| crystal | functional | remark | energy of formation [eV atom⁻¹] |
|---|---|---|---|
| (Ta2O5)0.419(Al2O3)0.295(La2O3)0.19(SiO2)0.095 glass | r2SCAN | a learned potential made the glass | -3.187 |
| (La2O3)0.439(SiO2)0.561 glass | r2SCAN | a learned potential made the glass | -3.442 |
| Ge18.5Si15Se66.5 glass | r²SCAN+D3 | a learned potential made the glass | -0.279 |
| As40Sb20Se40 glass (at.%) | r²SCAN+D3 | a learned potential made the glass | -0.0286 |
| (Al2O3)0.444(SiO2)0.413(Ta2O5)0.143 glass | r2SCAN | a learned potential made the glass | -3.018 |
| Ge25S75 glass (at.%) | r²SCAN+D3 | a learned potential made the glass | -0.189 |
| (Al2O3)0.424(SiO2)0.305(Y2O3)0.153(Ta2O5)0.119 glass | r2SCAN | a learned potential made the glass | -3.183 |
| amorphous Si85Al15 oxide | r2SCAN | a learned potential made the glass | -2.918 |
| amorphous Si42La36Al22 oxynitride with 20% N | r2SCAN | a learned potential made the glass | -2.88 |
| Si0.72Mg0.28O1.338N0.255 glass | r2SCAN | a learned potential made the glass | -2.563 |
| amorphous Si39Mg36Al20Y5 oxide | r2SCAN | a learned potential made the glass | -3.011 |
| Si18S82 glass | r²SCAN+D3 | a learned potential made the glass | -0.312 |
| amorphous As40S60 | r²SCAN+D3 | a learned potential made the glass | -0.0598 |
| (Al2O3)0.357(Y2O3)0.317(SiO2)0.238(Ta2O5)0.088 glass | r2SCAN | a learned potential made the glass | -3.33 |
| (MgO)0.71(Al2O3)0.226(Ta2O5)0.065 glass | r2SCAN | a learned potential made the glass | -2.958 |
| amorphous As24Sb13Ge11.5Se25.8Te25.8 | r²SCAN+D3 | a learned potential made the glass | -0.0161 |